Computed values

| Crystal | Space group | Theory | Conduction-band effective mass [m_e] |
|---|---|---|---|
| orthorhombic FePO4 | C2221, orthorhombic | r²SCAN+U | 33.00 |